With WC, we obtain for KBaBi (space group F-43m) (remark: doubtful) a m_h* (harmonic average over directions) of 1.018 m0.
With hybrid DFT (HSE06), we obtain for La2CN2O2 (space group P-3m1) a theoretical E_gap of 5.08 eV.
With DFT (r2SCAN), we obtain for BaRu2P2 (space group I4/mmm) a wavenumber of the lowest-lying optical phonon at the Brillouin zone centre (negative if imaginary) of 76.59 cm⁻¹.
With hybrid DFT (HSE06), we obtain for CaLaPt (space group Cmcm) an average DOS within approximately ±0.2 eV of the Fermi level of 0.637 states/eV per atom.
With DFT (r2SCAN), we obtain for VBiO5 (space group C2/c) (+0.75% biaxial strain in the (001) plane) a wavenumber of the lowest-lying optical phonon at the Brillouin zone centre (negative if imaginary) of 35.41 cm⁻¹, an average high-frequency dielectric constant of 4.592 and a long-wavelength index of refraction (isotropic average) of 2.143.
With MACE-MPA-0 (machine-learned potential), we obtain for Mo2RhC (space group P6_3/mmc) an atomic volume of 12.8 Å^3/atom.
Calculations on CsKCaBrI3 (space group Imm2) with hybrid DFT (HSE06) yield a theoretical smallest valence-to-conduction band gap at the same k-point of 4.823 eV.
Calculations on Zn7S2Te5 (space group R3m) with r2SCAN+rVV10 yield an atomic volume of 25.5 Å^3/atom.